First-principles data

Calculations on AgMg₃Y₂ in Pmm2 with r²SCAN yield a ΔE_f of -0.11 eV/atom.
With r²SCAN, we obtain for InMo₂Ti₃ in P4/mmm a ΔE_f of -0.20 eV/atom.
Calculations on Fe13Ir3 in P4/mmm with r²SCAN yield a ΔE_f of -0.13 eV/atom.
Calculations on Au₆SbZn in C2/m with r²SCAN yield a ΔE_f of -0.01 eV/atom.
Calculations on BaIn₃Pd in I4mm with r²SCAN yield a ΔE_f of -0.62 eV/atom.
Calculations on Th2RuPt3Si4 in P-4m2 with r²SCAN yield a ΔE_f of -1.16 eV/atom.
Calculations on Cu₂Ge₂Sm in I4/mmm with r²SCAN yield a ΔE_f of -0.58 eV/atom.
With r²SCAN+U+rVV10, we obtain for Cl₆MoRb in C2/c a ΔE_f of -1.30 eV/atom.
With r²SCAN, we obtain for AgMn₂Se₆Tl₃ in C2/m a ΔE_f of -0.50 eV/atom.
Calculations on CuNTi₂Zr in P4/mmm with r²SCAN yield a ΔE_f of -0.85 eV/atom.
With r²SCAN, we obtain for AgRuF6 in P-31c a ΔE_f of -1.85 eV/atom.
Calculations on C₂₄H₃₂CuN₈O₄S₂ in P1̄ with r²SCAN+rVV10 yield a ΔE_f of -0.18 eV/atom.
Calculations on FMn₆O₁₁ in C2 with r²SCAN+U yield a ΔE_f of -1.90 eV/atom.
With r²SCAN, we obtain for In₂PSr₆ in P2₁/c a ΔE_f of -0.58 eV/atom.
Calculations on RbPuMo2O8 in P-3m1 with r²SCAN+U yield a ΔE_f of -2.42 eV/atom.
With r²SCAN, we obtain for Au₂MgPd₈ in C2/m a ΔE_f of -0.22 eV/atom.
With r²SCAN+rVV10, we obtain for K₂Cu(C₂O₄)₂·4H₂O in P2₁/c a ΔE_f of -1.27 eV/atom.
Calculations on As₂CoLaPd in P4/nmm with r²SCAN yield a ΔE_f of -0.93 eV/atom.
Calculations on Ba₁₂Pd₆Sb in Im3̄ with r²SCAN yield a ΔE_f of -0.54 eV/atom.
With r²SCAN, we obtain for Hf2Ni3CuGa2 in P3m1 a ΔE_f of -0.55 eV/atom.
Calculations on Mg₃PdY in P2₁/m with r²SCAN yield a ΔE_f of -0.40 eV/atom.
Calculations on Al₂CoSr in Cmcm with r²SCAN yield a ΔE_f of -0.24 eV/atom.
Calculations on AlInLa in Immm with r²SCAN yield a ΔE_f of -0.59 eV/atom.
With r²SCAN, we obtain for antiperovskite BPbSc₃ a ΔE_f of -0.63 eV/atom.